First-principles data

r²SCAN+rVV10 gives the etch step (*Ge)2(*GeH)GeF + HCl(g) → (*Ge)(*GeH)GeClF + *GeH (HCl breaking the Ge-Ge back bond) on H-terminated Ge(100)-(2×1) (one H per dimer atom) (1.28 nm² cell) (remark: its k-points omit Γ, so the gap may be too wide) a calculated pre-reaction bandgap of the thin slab with surface states of 1.39 eV, a calculated thin-slab band gap including surface states at the transition state of 1.36 eV and a calculated electronic band gap of the product-adsorbed thin slab, with surface states included of 1.42 eV.